Simulation summary

HSE06 hybrid DFT gives neutral antisite Ge on the Te sublattice in ordered GeS₀.₅Te₀.₅ (#160) (28-site supercell) a calculated width of the largest electronic gap close to EF of 0.791 eV and a calculated energy gap between occupied and unoccupied states of 0.000 eV. PBEsol+D3(BJ) predicts that a neutral missing As atom (next to 3 Ga and 1 In) in AlGa₂In₂As₅ (#8) (30-site supercell) has a calculated width of the largest electronic gap close to EF of 0.307 eV and a calculated energy gap between occupied and unoccupied states of 0.000 eV.